Calculated properties

PET-OMat-S (machine-learned potential) run on beta-NaC2N3 finished: heat of formation = -0.1 eV per atom